First-principles data

| Crystal | Case | Method | Remark | Result |
|---|---|---|---|---|
| bcc Mo(110) / 7.2 O atoms per nm² / hcp Ru(0001) junction | bottom-to-top order, 14:15 surface-cell match, maximum strain 1.4%, 11° twist between close-packed rows of successive crystals | r²SCAN | an idealized interface | mean Bader charge of the interlayer's O atoms -1.23 e; shortest O-Mo distance 2.00 Å; shortest O-Ru distance 3.29 Å |
| hcp Ru(0001) / 7.3 O atoms per nm² / CsCl-type NiAl(110) junction | layers bottom-up, 13:7 surface cells, max. strain 1.1%, close-packed directions parallel | r²SCAN | an idealized interface; a lower structure may exist | mean Bader charge of the interlayer's O atoms -1.71 e; shortest O-Al distance 1.76 Å; shortest O-Ni distance 2.04 Å; shortest O-Ru distance 2.23 Å |